Computed values

initially clean Al(111) after adsorption of 14.5 O atoms per nm², reaction 1/2 O2(g) → O(surface), 0.83 nm² cell / r2SCAN+rVV10 (remark: this method missed its lab check) / mean energy of reaction for building up this coverage from zero -5.10 eV / mean energy change of the reaction on going from 10.9 nm⁻² to this coverage -5.43 eV
HCl-modified α-Al₂O₃(0001) (5.1 molecules/nm² adsorbed on the bare surface), reaction HCl(g) → HCl(surface, split or whole), 1.37 nm² cell / r2SCAN+rVV10 (remark: not checked against measurements) / mean energy of reaction for building up this coverage from zero -2.09 eV / mean energy change of the reaction on going from 2.9 nm⁻² to this coverage -1.96 eV
rearranged form of fluorinated wurtzite ZnO(10-10), with F, after replacing 4.5 O per nm² by 2 F each, reaction O(surface) + 2 HF(g) → 2 F(surface) + H2O(g), 1.34 nm² cell / RPBE//r2SCAN+rVV10 (remark: not checked against measurements; a rebuilt layer, which a real surface needn't reach) / mean energy of reaction for building up this coverage from zero -0.62 eV / mean energy change of the reaction on going from 3.0 nm⁻² to this coverage -0.32 eV
initially clean Ag(111) after adsorption of 13.9 Cl atoms per nm², reaction 1/2 Cl2(g) → Cl(surface), 0.86 nm² cell / rev-vdW-DF2//r2SCAN+rVV10 (remark: r2SCAN+rVV10 missed its lab check; a rebuilt layer, which a real surface needn't reach) / mean energy of reaction for building up this coverage from zero -1.24 eV / mean energy change of the reaction on going from 10.4 nm⁻² to this coverage -1.04 eV
bixbyite-type In₂O₃(111) with 6.8 HCl per nm² adsorbed on the clean surface, reaction HCl(g) → HCl(surface, split or whole), 1.78 nm² cell / HSE06//r2SCAN+rVV10 (remark: not checked against measurements; a rebuilt layer, which a real surface needn't reach) / mean energy of reaction for building up this coverage from zero -1.40 eV / mean energy change of the reaction on going from 5.1 nm⁻² to this coverage -1.10 eV
initially bare Ru(0001), after adsorbing 23.8 F per nm², reaction 1/2 F2(g) → F(surface), 0.76 nm² cell / r2SCAN+rVV10 (remark: this method missed its lab check; a rebuilt layer, which a real surface needn't reach) / mean energy of reaction for building up this coverage from zero -2.72 eV / mean energy change of the reaction on going from 15.9 nm⁻² to this coverage -2.31 eV
surface of amorphous InGaZnO₄, initially clean, on which O atoms at an areal density of 6.0 nm⁻² have each been replaced with 2 Cl, reaction O(surface) + 2 HCl(g) → 2 Cl(surface) + H2O(g), 1.16 nm² cell / HSE06//r2SCAN+rVV10 (remark: not checked against measurements; a rebuilt layer, which a real surface needn't reach; one patch of a glass that a learned potential made) / mean energy of reaction for building up this coverage from zero -1.86 eV / mean energy change of the reaction on going from 3.4 nm⁻² to this coverage -1.43 eV
Si(111), with one H on each top Si atom, after replacing 7.8 H per nm² by Br, reaction H(surface) + HBr(g) → Br(surface) + H2(g), 1.15 nm² cell / rev-vdW-DF2//r2SCAN+rVV10 (remark: r2SCAN+rVV10 missed its lab check on metals) / mean energy of reaction for building up this coverage from zero -0.83 eV / mean energy change of the reaction on going from 5.2 nm⁻² to this coverage -0.72 eV
initially bare (010) surface of α-MoO₃ after O → 2 F exchange at 1.5 O sites per nm², reaction O(surface) + 2 HF(g) → 2 F(surface) + H2O(g), 1.29 nm² cell / HSE06//r2SCAN+rVV10 (remark: not checked against measurements; the slab may be too thin) / mean energy of reaction for building up this coverage from zero -0.05 eV / mean energy change of the reaction on going from 0.8 nm⁻² to this coverage -0.37 eV
F/NH-terminated β-Si₃N₄(0001) (6.0 F/nm², 6.0 NH/nm²) after adsorption of 0.7 HF/nm², reaction HF(g) → HF(surface, split or whole), 1.50 nm² cell / RPA@PBEsol//r2SCAN+rVV10 (remark: not checked against measurements) / mean energy of reaction for building up this coverage from zero -0.24 eV
initially clean TiN(100) after adsorption of 16.8 F atoms per nm², reaction 1/2 F2(g) → F(surface), 0.71 nm² cell / RPBE//r2SCAN+rVV10 (remark: not checked against measurements; a rebuilt layer, which a real surface needn't reach; the slab may be too thin) / mean energy of reaction for building up this coverage from zero -3.58 eV / mean energy change of the reaction on going from 11.2 nm⁻² to this coverage -3.27 eV
initially bare Ge(100), with buckled dimers (p(2×2)), after adsorbing 4.7 Cl per nm², reaction HCl(g) → Cl(surface) + 1/2 H2(g), 1.28 nm² cell / RPBE//r2SCAN+rVV10 (remark: r2SCAN+rVV10 missed its lab check on metals) / mean energy of reaction for building up this coverage from zero -0.86 eV